DFT results

When Ba2CdS3 [Pnma] is calculated with DD-RSH-CAM with spin-orbit coupling, the calculated Eg^dir − Eg (DD-RSH-CAM) is 0.00 eV.
We ran DD-RSH-CAM with spin-orbit coupling on Cd2MgTe3 [Cc, no. 9] and found that its calculated Eg^dir − Eg (DD-RSH-CAM) is 0.00 eV.
When NaSCN (sodium sulfocyanate) [Pnma, no. 62] is calculated with DD-RSH-CAM, the calculated Eg^dir − Eg (DD-RSH-CAM) is 0.00 eV.
We ran DD-RSH-CAM on SmTlS2 [R-3m, no. 166] (remark: 4f levels left out) and found that its calculated Eg^dir − Eg (DD-RSH-CAM) is 0.89 eV.
We ran DD-RSH-CAM with spin-orbit coupling on GaSe2 [P-1] and found that its calculated Eg^dir − Eg (DD-RSH-CAM) is 0.02 eV.
We ran DD-RSH-CAM with spin-orbit coupling on chalcopyrite SnBeAs2 and found that its calculated Eg^dir − Eg (DD-RSH-CAM) is 0.18 eV.
When β-GaO(OH) [Pmn21] is calculated with DD-RSH-CAM with spin-orbit coupling, the calculated Eg^dir − Eg (DD-RSH-CAM) is 0.00 eV.
When SnIn2ZnP4 [I-4, no. 82] is calculated with DD-RSH-CAM with spin-orbit coupling, the calculated Eg^dir − Eg (DD-RSH-CAM) is 0.00 eV.